Computed values

Crystal & Case & Method & Remark & Energy relative to the rutile phase [meV per formula unit] \\
\hline
α-PbO2-structured TiO2 with 2 Y_Ti and 1 W_Ti substitutions in 8 formula units & lowest in energy of the arrangements tried, cell shape and volume relaxed & r²SCAN+rVV10 & this method missed its lab check; the α-PbO2-type cell is partly reconstructed; these methods wrongly put other TiO2 phases below rutile; the α-PbO2-type cell's phonons weren't tested & -233.0 \\